β-gallia, Fe replacing Ga paired with Hf replacing Ga, charge +1, spin 5/2, on the Ga site with 6 O at a mean 2.00 Å and the Ga site with 6 O at a mean 2.00 Å, about C1 symmetry, nucleus: Ga with 4 O at 1.83 to 1.86 Å, 3.29 Å from the atom with the most spin | HSE06 hybrid DFT | quadrupole coupling eQVzz/h of ⁶⁹Ga 13.6 MHz | field-gradient asymmetry η 0.62 | net spin on the atom (in its Voronoi cell) 0.006 electrons | net s spin on the atom (in its PAW sphere) 0.002 electrons | net p spin on the atom (in its PAW sphere) 0.003 electrons | net d spin on the atom (in its PAW sphere) 0.003 electrons
wurtzite gallium mononitride (P63mc), Li replacing Ga paired with P replacing N, charge -1, spin 1/2, about C3v symmetry, nucleus: Ga with 3 N at 1.93 to 1.95 Å and 1 P at 2.24 Å, 2.24 Å from the atom with the most spin, mean of 3 alike | HSE06 hybrid DFT | quadrupole coupling eQVzz/h of ⁶⁹Ga -7.23 MHz | field-gradient asymmetry η 0.34 | net spin on the atom (in its Voronoi cell) 0.017 electrons | net s spin on the atom (in its PAW sphere) -0.001 electrons | net p spin on the atom (in its PAW sphere) 0.003 electrons | net d spin on the atom (in its PAW sphere) 0.005 electrons